monoclinic GeO8Sn2Zn2 (C2/m, monoclinic) by MACE-MPA-0 (machine-learned potential) => lowest zone-center optical phonon frequency (negative if imaginary) 85.33 cm-1
ZrSnSe4 (P2/m) by PBE+D3(BJ) => lowest zone-center optical phonon frequency (negative if imaginary) 33.67 cm-1
trigonal CTaTi (P3m1, trigonal) by PBEsol => lowest zone-center optical phonon frequency (negative if imaginary) 169.4 cm-1
rhombohedral LiNbS3 (R3c, rhombohedral) by PBE => lowest zone-center optical phonon frequency (negative if imaginary) 75.07 cm-1
rhombohedral FeRuSe2Zr2 (R3m, rhombohedral) by PBE => lowest zone-center optical phonon frequency (negative if imaginary) 114.0 cm-1
TaNbRu2 (P4/mmm) by r²SCAN => lowest zone-center optical phonon frequency (negative if imaginary) 110.1 cm-1
monoclinic ordered Ta0.5Nb0.5C (C2/m, monoclinic) by PET-OMAD-S (machine-learned potential) => lowest zone-center optical phonon frequency (negative if imaginary) 92.37 cm-1
monoclinic ordered PdTe0.5Se1.5 (P2_1, monoclinic) by PBE => lowest zone-center optical phonon frequency (negative if imaginary) 12.48 cm-1
trigonal CdHgS4Zn2 (P3m1, trigonal) by Stillinger-Weber (force field) => lowest zone-center optical phonon frequency (negative if imaginary) 53.05 cm-1
monoclinic GaInS3 (Cm, monoclinic) by PET-OMat-S (machine-learned potential) => lowest zone-center optical phonon frequency (negative if imaginary) 54.18 cm-1
Sn2CGe (R3m) by PET-OMat-S (machine-learned potential) => lowest zone-center optical phonon frequency (negative if imaginary) 66.80 cm-1
monoclinic PtS4Sn (P2/m, monoclinic) by MACE-MPA-0+D3(BJ) (machine-learned potential) => lowest zone-center optical phonon frequency (negative if imaginary) 97.07 cm-1
rhombohedral Cd3MgS2Te2 (R3m, rhombohedral) by PBEsol => lowest zone-center optical phonon frequency (negative if imaginary) 22.47 cm-1
WGeSi (Cmcm) by PBE => lowest zone-center optical phonon frequency (negative if imaginary) 122.0 cm-1
Ge2SeTe (P21/m) by LDA => lowest zone-center optical phonon frequency (negative if imaginary) 28.59 cm-1
rhombohedral C2Ge3Si3Sn2 (R3m, rhombohedral) by LDA => lowest zone-center optical phonon frequency (negative if imaginary) 31.29 cm-1
monoclinic ordered W0.5Mo0.5Ni2 (C2/m, monoclinic) by PET-OMat-S (machine-learned potential) => lowest zone-center optical phonon frequency (negative if imaginary) 106.3 cm-1
monoclinic ordered GaP0.4As0.6 (Cm, monoclinic) by MACE-MPA-0 (machine-learned potential) => lowest zone-center optical phonon frequency (negative if imaginary) 73.51 cm-1
rhombohedral ordered AlAs0.5Sb0.5 (R3m, rhombohedral) by PET-OMat-S (machine-learned potential) => lowest zone-center optical phonon frequency (negative if imaginary) 58.85 cm-1
Sn2GeSi (Cm) by PBEsol => lowest zone-center optical phonon frequency (negative if imaginary) 37.77 cm-1
trigonal CdH2SnSr (P3m1, trigonal) by r²SCAN => lowest zone-center optical phonon frequency (negative if imaginary) 79.20 cm-1
monoclinic PdPtS2Se2 (P2_1/c, monoclinic) by LDA => lowest zone-center optical phonon frequency (negative if imaginary) 10.98 cm-1
monoclinic Ag3Br4Li (C2/m, monoclinic) by PBE => lowest zone-center optical phonon frequency (negative if imaginary) 29.56 cm-1
D019 Mg3Sn by PBEsol => lowest zone-center optical phonon frequency (negative if imaginary) 78.21 cm-1
trigonal Co2Cu (P-3m1, trigonal) by MEAM (force field) => lowest zone-center optical phonon frequency (negative if imaginary) 110.3 cm-1
Si3C2Ge (P3m1) by MACE-MPA-0 (machine-learned potential) => lowest zone-center optical phonon frequency (negative if imaginary) 98.33 cm-1
IrCoGe2 (P21) by PBEsol => lowest zone-center optical phonon frequency (negative if imaginary) 70.34 cm-1
orthorhombic CaSi2Zr (Amm2, orthorhombic) by PBE => lowest zone-center optical phonon frequency (negative if imaginary) 169.6 cm-1
monoclinic ordered Sc0.5In0.5N (C2/m, monoclinic) by PBE => lowest zone-center optical phonon frequency (negative if imaginary) 118.7 cm-1, orientationally averaged electronic relative permittivity ε_r,∞ 9.719
orthorhombic Mo2NbTaW2 (Amm2, orthorhombic) by SevenNet-0 (machine-learned potential) => lowest zone-center optical phonon frequency (negative if imaginary) 64.87 cm-1
InAlCTe (R3m) by PBEsol => lowest zone-center optical phonon frequency (negative if imaginary) 71.10 cm-1
tetragonal AlCoNiTi (P4mm, tetragonal) by MACE-MPA-0 (machine-learned potential) => lowest zone-center optical phonon frequency (negative if imaginary) 165.2 cm-1